Computed values

Task: estimate the hybrid DFT (HSE06) result for HfRhPtAl (#119).
Answer: mean atomic volume 16 Å3/atom

Task: estimate the DFT (PBEsol) result for Li2TiN2 (#164) (uniaxially strained by +2.4% along [1-100], zero transverse strain).
Answer: strain energy 5.380 meV atom⁻¹ and axial stress under uniaxial loading (tensile positive) 8.588 GPa

Q: What does r2SCAN-L give for Mo2WH3 (Cmcm)?
A: The theoretical bandgap is 0.0 eV.

Task: estimate the rev-vdW-DF2 result for CaH2S2 (#164).
Answer: mean atomic volume 19 Å3/atom

Q: What does optPBE-vdW give for ZrTiTa4Mo6 (#12)?
A: The mean atomic volume is 17 Å3/atom.

Q: What does PET-OMat-S (machine-learned potential) give for TaNb3Au (#65)?
A: The isotropic shear modulus μ (Hill approximation) is 36.20 GPa, the VRH Young's modulus is 101.3 GPa, the highest Γ-point phonon frequency of the simulation cell is 213.9 cm-1, the energy relative to the composition-weighted average of Ta4Au and Nb4Au in their Fmmm forms is -5.387 meV atom⁻¹, the VRH Poisson's ratio is 0.399 and the aggregate compressional wave velocity VP is 4.238 km s⁻¹.

Task: estimate the hybrid DFT (HSE06) result for Ir4PdAuZn6 (#139) (uniaxially strained by -1% along [001]).
Answer: mean atomic volume 14 Å3/atom

Q: What does DFT (r2SCAN) give for Ca2LaNbO6 (R3) (at 8 GPa)?
A: The ΔV/V is -5.874 %.